Simulation summary

formula, space group, system, functional, remark, result
"adsorbed Al(C₂H₅)₃ on Al₃Sc(111) (mixed Al/Sc termination, N(CH₃)₂ precoverage 3.4 nm⁻²)", -, 1.16 nm² cell, optB88-vdW//rev-vdW-DF2, the same calculation in rev-vdW-DF2 missed its lab check on clean surfaces; it binds differently on the clean surface, ΔΔE_ads vs. clean surface (positive = weaker binding) 0.70 eV
Ti₃AlC(001)/m-HfO₂(001)/Ti₃AlC(001) stack, -, "Hf atom (bonded to 4 O at 1.96 to 2.47 Å, 1 Cl at 2.95 Å, 1 Al at 2.99 Å and 1 Ti at 3.24 Å; bonded to the added Cl; 2.6 Å into the monoclinic HfO2(001) from the electrode's outer plane) at Cl on O's site (2.2 Å into the monoclinic HfO2(001) from the electrode's outer plane) in a stack", PBEsol ΔSCF on r²SCAN geometries, "atoms' shifts narrowly missed their lab check; one small model of the interface; the stack's own moments are left out; a final state screened by an electron from the metal, up to 1 eV under the poorly screened one; the oxide's binding energies are probably too high", "Hf 4f BE shift vs. HfF₄(g) (solid from EF, gas from E_vac) -8.85 eV"
H-terminated Ge(110) (one H per top Ge atom) with 2.2 H per nm² replaced by Br, -, 1.36 nm² cell, r²SCAN+rVV10, this method missed its lab check on level shifts, "shift of the vacuum level from the unmodified surface, relative to the potential deep in the slab 0.65 eV"
amorphous In-Ga-Zn oxide (In:Ga:Zn = 2:1:3), -, "O atom (bonded to 2 In and 1 Zn; 3.12 Å from the defect) at an O vacancy (charge +2; the missing O was bonded to 2 In and 1 Zn; nearest metals Zn at 2.1 Å, In at 2.4 Å, In at 2.8 Å, Zn at 3.1 Å and Zn at 3.1 Å)", r2SCAN, "not checked against measurements; a learned potential made the glass; includes a lasting rearrangement of the glass; without the cell's charged background, about 0.2 eV higher per unit of positive charge; with the core hole its sign may differ", "O 1s binding energy shift without final-state effects, relative to the O average in the defect-free film 0.52 eV; O 1s binding energy shift in the initial-state approximation, relative to the same atom without the defect 0.28 eV"
cubic InAl₃As₄, "P4̄3m, cubic", "Coᵢ center, an ordered alloy, in the growth that favours it most, with chemical potentials relative to the elements of -0.17 eV for Co", r²SCAN with HSE06 band edges, a lower state may be missing; not checked against measurements, E_form at the VBM (q = +2) 0.77 eV; E_form at the VBM (q = +1) 0.84 eV; E_form at the VBM (q = 0) 2.44 eV; E_form at the VBM (q = -1) 4.43 eV; E_form at the VBM (q = -2) 6.62 eV; E_form at the VBM (q = -3) 9.20 eV
"a 3-atom Mn cluster on TiN(111), with a full layer of F in the places of the next N", -, "lowest form found, unreacted with the surface", r²SCAN+rVV10, this method missed its lab check; rests on an intact structure that is metastable against reacting with the surface; an idealized termination, "average adatom–adatom binding energy per atom of the cluster, isolated-adatom reference (positive = attractive) 0.87 eV; dissociation energy for loss of one atom as an isolated adatom 1.29 eV; cohesive energy per atom of the adsorbed cluster, including its bonding to the surface, vs. free atoms (positive = bound) 1.01 eV"
"initially bare amorphous HfO2, then modified (added HBr: 7.5 per nm²)", -, "recoil ejection of HfBr3 from the surface, kick along the outward normal to the group HfBr3 as a whole, which has 2 Hf-Br and 1 Hf-O bonds to the surface and whose Hf lies 1.29 Å below the highest atom, 1.19 nm² cell at 0 K", r2SCAN, a learned potential made the glass, pre-recoil average Bader net charge of the oxygen atoms bonded to it -1.33 e
β-Si₃N₄(0001) with respective NH₂ and NH surface densities of 6.0 and 6.0 nm⁻², -, "reaction N-Ti(NH2)(NMe2)2* + NH3 → N-Ti(NH2)2(NMe2)* + HNMe2 (co-reactant's ligand exchange; following N-H* + Ti(NMe2)4 → N-Ti(NMe2)3* + HNMe2 and then N-Ti(NMe2)3* + NH3 → N-Ti(NH2)(NMe2)2* + HNMe2; the grafted Ti is bonded to one NH of the surface), 1.50 nm² cell", HSE06-D3(BJ)//r²SCAN+rVV10 with a CCSD(T) cluster correction, not checked against measurements, "reactant Ead (negative for exothermic adsorption) -0.33 eV; overall reaction energy ΔE (isolated reactants → isolated products) 0.35 eV; reaction energy ΔEr before product desorption, referenced to the separated reactants 0.27 eV; ΔE_des (gaseous product) 0.08 eV"